Simulation summary

Formula, System, Functional, Remark, Result
a-SiO2 with OSi(CH3)3 and OH surface densities of 2.1 and 2.1 nm⁻², "band of the O-H stretch of hydrogen-bonded OH bonded to Si (one mode per cell), 1.5 nm² cell", DFT-PBEsol, "such values missed their lab check in r2SCAN+rVV10; one small patch, and a learned potential made the glass", harmonic wavenumber 3334 cm-1
adsorbed BCl3 on θ-phase TaN(0001) with every next-layer N site taken by NH, "coverage 1.12 per nm², intact", r2SCAN+rVV10, an idealized termination; a bond of the surface opens, deformation energy of the surface 1.89 eV; deformation energy of the adsorbate 3.36 eV; interaction energy of the deformed adsorbate and surface -6.19 eV; nonlocal dispersion term of the adsorption energy -0.48 eV; zero-point energy change on adsorption 0.02 eV; highest harmonic wavenumber of the adsorbate 966 cm-1